Task: estimate the r2SCAN on HSE06 geometries result for N_O-N_O in baddeleyite (zirconium oxide) (charge +1, spin 1/2, on the O site with 3 Zr at a mean 2.09 Å and the O site with 3 Zr at a mean 2.09 Å, about C1 symmetry, nucleus: Zr with 5 O at 2.10 to 2.19 Å and 2 N at 2.11 to 2.21 Å, 2.11 Å from the atom with the most spin) (remark: the isotropic part is numerically unsure by about 3 MHz; the isotropic part lacks core polarization; in a test radical the isotropic part was over 25% off the all-electron value).
Answer: a_iso(⁹¹Zr) 5.60 MHz